Computed values

At the optB88-vdW//rev-vdW-DF2 level, surface decomposition of Ru(C₂H₄)* to Ru* + C₂H₄* over Ru(101̄5) (remark: the same calculation in rev-vdW-DF2 missed its lab check; no saddle was found on the path) shows an energy of the proposed path's top above the adsorbed reactant of 0.16 eV.